Computed values

Calculations on FeGe2 (space group I4/mcm) with PBEsol yield a mass per unit volume of 8.10 g/cm^3, a decomposition energy (negative if stable) of 23 meV per atom and a DOS at the Fermi level of 0.32 per eV per atom. In the lab, it shows a density of 7.7 g/cm³ (tetragonal). Calculations on hexagonal yttrium indium oxide (space group P6$_{3}$cm) with r2SCAN+rVV10 yield a mass per unit volume of 6.02 g/cm^3, a decomposition energy (negative if stable) of 4 meV per atom and a cohesive energy E$_{c}$ of 6.02 eV/atom. With r2SCAN+rVV10, we obtain for RhBi$_{2}$ (space group P-1) a mass per unit volume of 11.34 g/cm^3, a decomposition energy (negative if stable) of 20 meV per atom, a cohesive energy E$_{c}$ of 3.85 eV/atom and a DOS at the Fermi level of 0.18 per eV per atom. In the lab, RhBi2 (arsenopyrite, P21/c) shows a density of 11.79 g/cm³ (298 K). With r2SCAN, we obtain for SrUO4 (space group Pbcm) a mass per unit volume of 7.22 g/cm^3, a decomposition energy (negative if stable) of 19 meV per atom and a cohesive energy E$_{c}$ of 6.54 eV/atom. Calculations on GdNi3ZnB (space group P6/mmm) with r2SCAN yield a mass per unit volume of 8.82 g/cm^3, a decomposition energy (negative if stable) of -56 meV per atom, a cohesive energy E$_{c}$ of 4.77 eV/atom and a DOS at the Fermi level of 0.35 per eV per atom. Calculations on Pb16PdTi15O48 (space group I4mm) with r2SCAN yield a mass per unit volume of 7.85 g/cm^3, a decomposition energy (negative if stable) of 14 meV per atom and a cohesive energy E$_{c}$ of 5.62 eV/atom. With r2SCAN, we obtain for Cu$_{8}$Zn$_{2}$Si (space group C2/m) a mass per unit volume of 8.50 g/cm^3, a decomposition energy (negative if stable) of 14 meV per atom, a cohesive energy E$_{c}$ of 3.59 eV/atom and a DOS at the Fermi level of 0.26 per eV per atom. With r2SCAN+U, we obtain for Cu$_{8}$Al$_{15}$SbO$_{32}$ (space group C2/m) a mass per unit volume of 4.77 g/cm^3, a decomposition energy (negative if stable) of 66 meV per atom and a DOS at the Fermi level of 0.22 per eV per atom. Calculations on V$_{8}$Tc (space group R-3) with r2SCAN yield a mass per unit volume of 6.98 g/cm^3, a decomposition energy (negative if stable) of -3 meV per atom, a cohesive energy E$_{c}$ of 4.99 eV/atom and a DOS at the Fermi level of 1.19 per eV per atom. With HSE06+D3, we obtain for TiTe$_{7}$S$_{16}$ (space group R-3m) a mass per unit volume of 4.41 g/cm^3 and a decomposition energy (negative if stable) of 131 meV per atom. With r2SCAN, we obtain for Er$_{2}$CBi (space group P6$_{3}$/mmc) a mass per unit volume of 10.55 g/cm^3, a decomposition energy (negative if stable) of 9 meV per atom and a DOS at the Fermi level of 0.25 per eV per atom. With r2SCAN, we obtain for Ti$_{5}$Ge$_{2}$Si$_{2}$ (space group Cmce) a mass per unit volume of 5.13 g/cm^3, a decomposition energy (negative if stable) of 25 meV per atom, a cohesive energy E$_{c}$ of 5.26 eV/atom and a DOS at the Fermi level of 0.67 per eV per atom. Calculations on Sr$_{24}$Ti$_{7}$SiO$_{40}$ (space group I-4m2) with r2SCANh yield a mass per unit volume of 4.79 g/cm^3 and a decomposition energy (negative if stable) of 63 meV per atom. With r2SCAN+rVV10, we obtain for Zr$_{3}$Sb (space group Cmcm) a mass per unit volume of 7.23 g/cm^3, a cohesive energy E$_{c}$ of 5.72 eV/atom and a DOS at the Fermi level of 0.743 per eV per atom. With r2SCAN, we obtain for In$_{2}$(BO$_{2}$)(BO$_{3}$) (space group P1) (no spin) a mass per unit volume of 5.22 g/cm^3 and a cohesive energy E$_{c}$ of 5.41 eV/atom. With r2SCAN, we obtain for Hf$_{4}$Ru$_{12}$C$_{3}$ (space group P4/mmm) a mass per unit volume of 12.47 g/cm^3, a decomposition energy (negative if stable) of 64 meV per atom, a cohesive energy E$_{c}$ of 6.89 eV/atom and a DOS at the Fermi level of 0.52 per eV per atom. With r2SCAN, we obtain for LaSiO$_{3}$F (space group P-62c) a mass per unit volume of 4.93 g/cm^3, a decomposition energy (negative if stable) of -5 meV per atom and a cohesive energy E$_{c}$ of 6.64 eV/atom. Calculations on Ti15SiO32 (space group P1) with r2SCAN yield a mass per unit volume of 4.52 g/cm^3, a decomposition energy (negative if stable) of 67 meV per atom and a cohesive energy E$_{c}$ of 6.69 eV/atom. With r2SCAN, we obtain for MnCo8 (space group I4/mmm) a mass per unit volume of 8.73 g/cm^3, a cohesive energy E$_{c}$ of 4.54 eV/atom and a DOS at the Fermi level of 0.58 per eV per atom. Calculations on CaMg3Ag2 (space group P6/mmm) with r2SCAN yield a mass per unit volume of 3.98 g/cm^3, a decomposition energy (negative if stable) of 34 meV per atom, a cohesive energy E$_{c}$ of 2.34 eV/atom and a DOS at the Fermi level of 0.41 per eV per atom. With r2SCAN+rVV10, we obtain for CsAsF6 (space group R-3) a mass per unit volume of 4.15 g/cm^3, a decomposition energy (negative if stable) of -294 meV per atom and a cohesive energy E$_{c}$ of 3.85 eV/atom. With r2SCAN+rVV10, we obtain for K$_{2}$Pt$_{3}$Te$_{4}$ (space group Fmmm) a mass per unit volume of 7.39 g/cm^3, a decomposition energy (negative if stable) of 53 meV per atom and a cohesive energy E$_{c}$ of 3.99 eV/atom. With r2SCAN, we obtain for DyMgIn (space group P-62m) a mass per unit volume of 6.63 g/cm^3, a decomposition energy (negative if stable) of -78 meV per atom and a DOS at the Fermi level of 0.13 per eV per atom. Calculations on Zr$_{3}$TeCl$_{7}$ (space group P3m1) with r2SCAN+rVV10 yield a mass per unit volume of 3.53 g/cm^3, a decomposition energy (negative if stable) of 5 meV per atom and a cohesive energy E$_{c}$ of 4.65 eV/atom.